Simulation summary

HSE06 ΔSCF on r2SCAN geometries predicts that an In atom (with a share of the trapped electrons; neighbours O at 2.11, 2.17, 2.22 and 2.31 Å; nearest metal In at 2.84 Å; 2.1 Å from the defect) at an O vacancy with one H 2.9 Å away (charge -1; as H on metal; the missing O was bonded to 2 Ga and 1 Zn; the metals nearest to the vacant site are In at 2.1 Å, In at 2.1 Å, Zn at 2.2 Å, Zn at 3.3 Å and Ga at 3.4 Å) in amorphous oxide with a metal composition of In:Ga:Zn = 2:1:2 (remark: not checked against measurements; a learned potential made the glass; it may ionize in a larger cell; metals trap two of the electrons, and in HSE06 such forms are almost never as stable as charge +1; includes a lasting rearrangement of the glass; without the cell's charged background, about 0.2 eV higher per unit of positive charge) has an In 3d chemical shift in binding energy, referenced to the average of all In sites in the defect-free film of -0.34 eV.

LAK ΔSCF on r2SCAN geometries gives an In atom (with a share of the trapped electrons; neighbours O at 2.09, 2.38, 2.38, 2.39 and 2.48 Å; nearest metal Zn at 2.75 Å; 2.98 Å from the defect) at interstitial H (charge -1; as a hydroxyl; nearest metals Zn at 2.4 Å, Zn at 2.5 Å, Zn at 2.8 Å, Zn at 2.8 Å and Zn at 2.8 Å) in In-Zn-O in the amorphous phase (In:Zn at. ratio 1:1) (remark: not checked against measurements; a learned potential made the glass; it may ionize in a larger cell; metals trap two of the electrons, and in HSE06 such forms are almost never as stable as charge +1; without the cell's charged background, about 0.2 eV higher per unit of positive charge) an In 3d chemical shift in binding energy, referenced to the average of all In sites in the defect-free film of -0.56 eV.

r2SCAN ΔSCF predicts that an In atom (with a share of the trapped electrons; neighbours O at 2.10, 2.38 and 2.54 Å; nearest metal Ga at 3.04 Å; 2.52 Å from the defect) at an O vacancy holding one H (charge -1; as H on metal; the missing O was bonded to 1 In and 3 Ga; nearest metals Ga at 1.7 Å, Ga at 1.9 Å, Ga at 2.2 Å, In at 2.5 Å and Ga at 3.4 Å) in In-Ga-O in the amorphous phase (In:Ga at. ratio 1:2) (remark: not checked against measurements; a learned potential made the glass; it may ionize in a larger cell; metals trap two of the electrons, and in HSE06 such forms are almost never as stable as charge +1; without the cell's charged background, about 0.2 eV higher per unit of positive charge) has an In 3d chemical shift in binding energy, referenced to the average of all In sites in the defect-free film of -1.09 eV.

r2SCAN ΔSCF predicts that the (Zn_In + Zn_In) complex in bixbyite indium(III) oxide (charge 0, on the In site with 6 O at 2.13 to 2.23 Å, atom: In with 5 O at 2.10 to 2.20 Å, 3.5 Å from the defect) (remark: such values missed their lab check, which had only other elements) has an indium 3d core-electron binding energy minus its value at the same site in the defect-free lattice of 0.25 eV, an In 3d core-level shift with respect to the site-averaged pristine bulk value of 0.26 eV, an In 3d initial-state CLS vs. the equivalent site in defect-free bulk of 0.30 eV and a screening contribution to the In 3d binding-energy shift with respect to the corresponding site in the pristine crystal of -0.05 eV.

PBEsol ΔSCF on HSE06 geometries predicts that an In atom (bonded to 5 O at 2.09 to 2.33 Å; 3.8 Å from the defect's centre; 4.1 Å into the amorphous InGaZn4O7 from the interface) at a Zn vacancy with added H (charge +2; spin moment 1 μB; 2.5 Å into the amorphous InGaZn4O7 from the interface) in a stack of a-HfO2 on a-InGaZn4O7 (remark: atoms' shifts narrowly missed their lab check; one small model of the interface; the mean of any spin-split line; includes a wider rearrangement of the stack; atoms move off their sites; the passivant doesn't stay bonded at the defect) has an In 3d CLS vs. the same atom with the defect absent of -0.15 eV.

HSE06 ΔSCF on r2SCAN geometries gives an In atom (with a share of the trapped electrons; neighbours O at 2.14, 2.16, 2.29 and 2.41 Å; nearest metal Ga at 2.66 Å; 1.81 Å from the defect) at an O vacancy (charge 0; the missing O was bonded to 1 In and 2 Ga; nearest metals In at 1.8 Å, Ga at 1.8 Å, Ga at 3.0 Å, Ga at 3.1 Å and Ga at 3.5 Å) in In-Ga-O in the amorphous phase (In:Ga at. ratio 1:5) (remark: not checked against measurements; a learned potential made the glass) an In 3d chemical shift in binding energy, referenced to the average of all In sites in the defect-free film of -0.20 eV.

r2SCAN ΔSCF predicts that an In atom (with a share of the trapped electrons; neighbours O at 2.10, 2.14 and 2.41 Å; nearest metal Zn at 2.80 Å; 1.52 Å from the defect) at an O vacancy (charge 0; the missing O was bonded to 3 In and 2 Zn; nearest metals In at 1.5 Å, In at 2.3 Å, In at 2.4 Å, Zn at 2.4 Å and Zn at 2.5 Å) in amorphous oxide with a metal composition of In:Ga:Zn = 4:1:1 (remark: not checked against measurements; a learned potential made the glass) has an In 3d chemical shift in binding energy, referenced to the average of all In sites in the defect-free film of 0.08 eV.

HSE06 ΔSCF on r2SCAN geometries predicts that an In atom (neighbours O at 2.08, 2.11, 2.17, 2.18, 2.26 and 2.28 Å; nearest metal In at 3.09 Å; 2.71 Å from the defect) at interstitial H (charge +1; as a hydroxyl; nearest metals In at 2.7 Å, In at 2.8 Å, Zn at 2.9 Å, Zn at 2.9 Å and Ga at 3.1 Å) in amorphous oxide with a metal composition of In:Ga:Zn = 1:1:2 (remark: not checked against measurements; a learned potential made the glass; without the cell's charged background, about 0.2 eV higher per unit of positive charge) has an In 3d chemical shift in binding energy, referenced to the average of all In sites in the defect-free film of -0.28 eV.

HSE06 ΔSCF on r2SCAN geometries predicts that an In atom (neighbours O at 2.11, 2.12, 2.21, 2.21, 2.27 and 2.32 Å; nearest metal Ga at 3.02 Å) in amorphous In-Ga-Zn oxide (In:Ga:Zn = 1:3:6) (defect-free, quenched sample 6) (remark: not checked against measurements; a learned potential made the glass) has an In 3d chemical shift in binding energy, referenced to the average of all In sites in the defect-free film of -0.29 eV.

HSE06 ΔSCF on r2SCAN geometries gives an In atom (with a share of the trapped electrons; neighbours O at 2.14, 2.15, 2.19 and 2.23 Å; nearest metal In at 2.92 Å; 2.05 Å from the defect) at an O vacancy holding one H (charge -1; as H on metal; the missing O was bonded to 2 In and 2 Ga; nearest metals In at 1.6 Å, In at 2.1 Å, Ga at 2.2 Å, Ga at 2.3 Å and Zn at 3.4 Å) in amorphous oxide with a metal composition of In:Ga:Zn = 2:3:1 (remark: not checked against measurements; a learned potential made the glass; metals trap two of the electrons, and in HSE06 such forms are almost never as stable as charge +1; without the cell's charged background, about 0.2 eV higher per unit of positive charge) an In 3d chemical shift in binding energy, referenced to the average of all In sites in the defect-free film of -0.76 eV.

HSE06 ΔSCF on r2SCAN geometries gives an In atom (with a share of the trapped electrons; neighbours O at 2.12, 2.12, 2.17 and 2.45 Å; nearest metal In at 2.90 Å; 1.69 Å from the defect) at an O vacancy with one H 2.8 Å away (charge -1; as H on metal; the missing O was bonded to 4 In; the metals nearest to the vacant site are In at 1.7 Å, In at 2.0 Å, In at 2.2 Å, In at 2.4 Å and Ga at 3.4 Å) in amorphous In-Ga-Zn oxide (In:Ga:Zn = 3:2:1) (remark: not checked against measurements; a learned potential made the glass; it may ionize in a larger cell; metals trap two of the electrons, and in HSE06 such forms are almost never as stable as charge +1; without the cell's charged background, about 0.2 eV higher per unit of positive charge) an In 3d chemical shift in binding energy, referenced to the average of all In sites in the defect-free film of -0.75 eV.

LAK ΔSCF on r2SCAN geometries gives an In atom (neighbours O at 2.13, 2.16, 2.19, 2.21 and 2.28 Å; H at 1.97 Å; nearest metal In at 3.23 Å; 1.97 Å from the defect) at an O vacancy holding one H (charge +1; as H on metal; the missing O was bonded to 4 In; nearest metals In at 2.2 Å, In at 2.3 Å, In at 2.3 Å, In at 2.4 Å and In at 3.6 Å) in In-Ga-O in the amorphous phase (In:Ga at. ratio 3:1) (remark: not checked against measurements; a learned potential made the glass; without the cell's charged background, about 0.2 eV higher per unit of positive charge) an In 3d chemical shift in binding energy, referenced to the average of all In sites in the defect-free film of 0.27 eV.

LAK ΔSCF on r2SCAN geometries predicts that a metal with a share of the trapped electrons at an O vacancy (charge 0) in amorphous InGaZnO4 (cooled at 3 K/ps) (remark: not checked against measurements; a learned potential made the glass; some sites may ionize in a larger cell; some sites include a lasting rearrangement of the glass) has a mean In 3d core-level binding-energy shift over 22 In sites (relative to the In mean in the defect-free film) of -0.30 eV, a minimum In 3d core-level shift (CLS) across 22 In sites, referenced to the mean In binding energy in the defect-free film of -0.82 eV, a highest In 3d core-level shift among 22 In sites, relative to the mean In 3d binding energy of the defect-free film of 0.32 eV, a 1σ scatter in ΔEB(In 3d) over 22 sites where the atom is In of 0.31 eV, a ΔEB(In 3d) relative to the In average in the defect-free film (mean of the 4 sites coordinated to 3 O) of -0.18 eV and a ΔEB(In 3d) relative to the In average in the defect-free film (mean of the 9 sites coordinated to 4 O) of -0.29 eV.

r2SCAN ΔSCF gives an In atom (with a share of the trapped electrons; neighbours O at 2.03, 2.26, 2.27 and 2.37 Å; nearest metal Zn at 2.72 Å; 5.41 Å from the defect) at interstitial H (charge -1; as a hydroxyl; nearest metals Zn at 2.4 Å, Zn at 2.4 Å, Zn at 2.6 Å, Zn at 2.8 Å and In at 2.9 Å) in In-Zn-O in the amorphous phase (In:Zn at. ratio 1:5) (remark: not checked against measurements; a learned potential made the glass; it may ionize in a larger cell; metals trap two of the electrons, and in HSE06 such forms are almost never as stable as charge +1; without the cell's charged background, about 0.2 eV higher per unit of positive charge) an In 3d chemical shift in binding energy, referenced to the average of all In sites in the defect-free film of -0.75 eV.

r2SCAN ΔSCF predicts that an In atom (neighbours O at 2.10, 2.12, 2.20 and 2.22 Å; H at 1.83 Å; nearest metal In at 3.04 Å; 1.83 Å from the defect) at an O vacancy with one H 2.5 Å away (charge -1; as H on metal; the missing O was bonded to 3 In and 1 Zn; the metals nearest to the vacant site are In at 1.6 Å, In at 1.8 Å, Zn at 2.7 Å, In at 2.7 Å and In at 3.3 Å) in amorphous In-Ga-Zn oxide (In:Ga:Zn = 5:1:3) (remark: not checked against measurements; a learned potential made the glass; metals trap two of the electrons, and in HSE06 such forms are almost never as stable as charge +1; without the cell's charged background, about 0.2 eV higher per unit of positive charge) has an In 3d chemical shift in binding energy, referenced to the average of all In sites in the defect-free film of -0.36 eV.

HSE06 ΔSCF predicts that an In atom (bonded to 4 O at 2.04 to 2.20 Å and 2 F at 2.30 to 2.37 Å; bonded to the added F; 4.4 Å into the amorphous In2O3 from the interface) at an O vacancy with added 2 F (charge 0; 5.5 Å into the amorphous In2O3 from the interface) in a stack of a-HfO2 on a-In2O3 (remark: atoms' shifts narrowly missed their lab check; one small model of the interface; includes a wider rearrangement of the stack) has an In 3d CLS vs. the same atom with the defect absent of 0.29 eV.

LAK ΔSCF on r2SCAN geometries predicts that an In atom (neighbours O at 2.09, 2.12, 2.17 and 2.25 Å; H at 1.79 Å; nearest metal Ga at 2.90 Å; 1.79 Å from the defect) at an O vacancy holding one H (charge -1; as H on metal; the missing O was bonded to 1 In, 2 Ga and 1 Zn; nearest metals Ga at 1.6 Å, Ga at 1.6 Å, Zn at 2.1 Å, In at 2.1 Å and In at 3.7 Å) in amorphous oxide with a metal composition of In:Ga:Zn = 2:1:1 (remark: not checked against measurements; a learned potential made the glass; it may ionize in a larger cell; metals trap two of the electrons, and in HSE06 such forms are almost never as stable as charge +1; without the cell's charged background, about 0.2 eV higher per unit of positive charge) has an In 3d chemical shift in binding energy, referenced to the average of all In sites in the defect-free film of -0.08 eV.

LAK ΔSCF on r2SCAN geometries gives an In atom (with a share of the trapped electrons; neighbours O at 2.11, 2.12 and 2.23 Å; H at 1.80 Å; nearest metal In at 2.99 Å; 1.53 Å from the defect) at an O vacancy holding one H (charge -1; as H on metal; the missing O was bonded to 4 In; nearest metals In at 1.5 Å, In at 2.1 Å, In at 2.2 Å, In at 2.5 Å and Zn at 3.7 Å) in amorphous oxide with a metal composition of In:Ga:Zn = 5:1:6 (remark: not checked against measurements; a learned potential made the glass; it may ionize in a larger cell; metals trap two of the electrons, and in HSE06 such forms are almost never as stable as charge +1; without the cell's charged background, about 0.2 eV higher per unit of positive charge) an In 3d chemical shift in binding energy, referenced to the average of all In sites in the defect-free film of -0.64 eV.

LAK ΔSCF on r2SCAN geometries predicts that an In atom (neighbours O at 2.12, 2.20, 2.22, 2.26 and 2.44 Å; H at 1.81 Å; nearest metal Zn at 3.19 Å; 1.8 Å from the defect) at interstitial H (charge -1; as H on metal; nearest metals In at 1.8 Å, Zn at 2.2 Å, Zn at 2.5 Å, In at 2.7 Å and In at 3.0 Å) in In-Zn-O in the amorphous phase (In:Zn at. ratio 2:1) (remark: not checked against measurements; a learned potential made the glass; usually not the lowest form at this charge; includes a lasting rearrangement of the glass; without the cell's charged background, about 0.2 eV higher per unit of positive charge) has an In 3d chemical shift in binding energy, referenced to the average of all In sites in the defect-free film of -0.26 eV.

LAK ΔSCF on r2SCAN geometries gives an In atom (neighbours O at 2.14, 2.15, 2.20, 2.33 and 2.41 Å; H at 1.77 Å; nearest metal Zn at 3.06 Å; 1.77 Å from the defect) at interstitial H (charge -1; as H on metal; nearest metals In at 1.8 Å, In at 1.9 Å, In at 3.0 Å, In at 3.5 Å and Zn at 3.6 Å) in amorphous In-Zn oxide (In:Zn = 5:1) (remark: not checked against measurements; a learned potential made the glass; usually not the lowest form at this charge; without the cell's charged background, about 0.2 eV higher per unit of positive charge) an In 3d chemical shift in binding energy, referenced to the average of all In sites in the defect-free film of 0.16 eV.

r2SCAN ΔSCF on HSE06 geometries gives an In atom (bonded to 5 O at 2.00 to 2.23 Å; 2.8 Å from the defect's centre; 1.6 Å into the amorphous InGa3Zn2O8 from the interface) at an O vacancy with added 2 H (charge +4; 0.4 Å into the amorphous Al2O3 from the interface) in a stack of a-Al2O3 on a-InGa3Zn2O8 (remark: atoms' shifts narrowly missed their lab check; one small model of the interface; includes a wider rearrangement of the stack; an unsure alignment; the passivant doesn't stay bonded at the defect) an In 3d binding energy shift relative to the average inside the defect-free amorphous InGa3Zn2O8 of 1.06 eV.

r2SCAN ΔSCF predicts that a random atom in In-Zn-O in the amorphous phase (In:Zn at. ratio 1:2) (defect-free) (remark: not checked against measurements; a learned potential made the glass) has a mean shift in In 3d core-electron binding energy (ΔCEBE) across 14 sites, measured from the indium average in the defect-free film of 0.02 eV, an In 3d binding energy minus its mean over In atoms in the defect-free film, lowest of 14 sites of -0.48 eV, an In 3d chemical shift with respect to the average In 3d binding energy in the defect-free film, highest of 14 sites of 0.54 eV, an In 3d binding energy shift scatter (1σ, 14 sites) of 0.27 eV, a ΔEB(In 3d) relative to the In average in the defect-free film (mean of the 9 sites coordinated to 5 O) of 0.13 eV and a ΔEB(In 3d) relative to the In average in the defect-free film (mean of the 5 sites coordinated to 6 O) of -0.18 eV.

HSE06 ΔSCF gives an In atom (bonded to 2 O at 2.09 to 2.25 Å and 2 P at 2.52 to 2.60 Å; 0.0 Å from the defect's centre; 0.6 Å into the InP from the interface) at an In dangling bond (backed by two P and one O) (charge +1; 0.6 Å into the InP from the interface) in a stack of Al2O3/In-terminated InP(001) (remark: atoms' shifts narrowly missed their lab check; one small model of the interface; the defect has rebonded away from its first site) an In 3d CLS vs. the same atom with the defect absent of 1.01 eV.

PBEsol ΔSCF on HSE06 geometries predicts that an In atom (bonded to 4 O at 2.05 to 2.07 Å; 3.0 Å from the defect's centre; 5.4 Å into the amorphous InGa3Zn2O8 from the other interface) at an O vacancy with added 2 H (charge +4; 6.2 Å into the amorphous InGa3Zn2O8 from the interface) in a stack of amorphous HfO2 on amorphous InGa3Zn2O8 (remark: atoms' shifts narrowly missed their lab check; one small model of the interface; includes a wider rearrangement of the stack; atoms move off their sites; the passivant doesn't stay bonded at the defect) has an In 3d binding energy shift relative to the average inside the defect-free amorphous InGa3Zn2O8 of 0.90 eV, an initial-state (IS) core-level shift ΔEIS of In 3d, with the mean binding energy inside the defect-free amorphous InGa3Zn2O8 taken as zero of 0.96 eV and a core-hole relaxation contribution to the In 3d chemical shift vs. the defect-free a-InGa3Zn2O8 interior average of -0.06 eV.